Calculated properties

| Compound | Symmetry | System | Functional | Remark | Workfunction [eV] | lab value |
|---|---|---|---|---|---|---|
| (010) Zr3S surface | Cmcm | S termination above 2 Zr | r2SCAN | - | 3.58 | - |
| (100) FeRh2Se4 surface | C2/m | a half layer of Fe termination above 2 Se | r2SCAN | - | 4.05 | - |
| (100) Li3Au surface | Fm-3m | LiAu termination above 2 Li | r2SCAN | - | 3.06 | - |
| (001) La2MgPt2Zn3 surface | Cm | a half layer of Zn termination above Mg | r2SCAN | - | 3.42 | - |
| (001) Y3GaS surface | Cmcm | YGa termination above Y | r2SCAN+rVV10 | - | 3.15 | - |
| (101) TiTaMoGa surface | P4mm | a half layer of Mo termination above Ta | r2SCAN | - | 3.89 | - |
| (001) La2Cu3Ga surface | Fmmm | a half layer of CuGa termination above 2 Cu | r2SCAN | - | 3.95 | - |
| CaLa5Y6 | C2/m | (001) surface, ending in half a plane of CaLa2 over 3 Y | r2SCAN | - | 2.83 | - |
| (110) Ta3W surface | P4/mmm | a half layer of TaW termination above 2 Ta | r2SCAN | - | 3.97 | - |
| (10-10) MgZn2-type ErOs2 surface | - | Er2Os termination above 2 Os | r2SCAN | - | 3.27 | - |
| (010) YScAu6 surface | Pmm2 | a half layer of Au termination above YAu | r2SCAN | - | 4.30 | - |
| Ba2YCu3O7 | Pmmm | (001) surface, ending in Ba over O | r2SCAN | - | 1.91 | Ba2YCu3O7 (Pmmm): work function 6.1 eV (approximate) |
| (110) YGe2 surface | Cmmm | Ge termination above Ge and Ge | r2SCAN | - | 4.24 | - |
| CuGeAsS | R3m | (01-12) surface, ending in AsS over Ge | r2SCAN | - | 5.93 | - |
| (001) Ca5Si3 surface | I4/mcm | 2 Ca termination above CaSi2 | r2SCAN | - | 3.10 | - |
| (111) L21 Co2FeGe surface | - | Co termination above Fe | r2SCAN | - | 4.25 | - |
| (40-1) Zr3Te4 surface | C2/m | Te termination above Zr | r2SCAN+rVV10 | - | 4.38 | - |
| (100) HoCu4Ag surface | F-43m | 2 Cu termination above Ho | r2SCAN | - | 4.26 | - |
| HfCuSi | Pnma | (001) surface, ending in Cu over Si | r2SCAN | - | 4.56 | - |
| (100) Cu3(AsF6)F6 surface | Im-3m | 2 F termination above F | r2SCAN | The work function lies outside the usual range, so it may be wrong | 9.63 | - |
| (111) Ti7TaN8 surface | Fm-3m | a half layer of Ti termination above 4 N | r2SCAN | - | 3.76 | - |
| (001) Pd5GaAs surface | P4/mmm | a half layer of As termination above 2 Pd | r2SCAN | - | 5.23 | - |
| (1-21) Pd13Ge2 surface | P-1 | Pd13Ge2 termination above Pd13Ge2 | r2SCAN | - | 5.00 | - |
| (111) TiSi2-type RuAl2 surface | - | Al termination above Al and Ru | r2SCAN | - | 4.28 | - |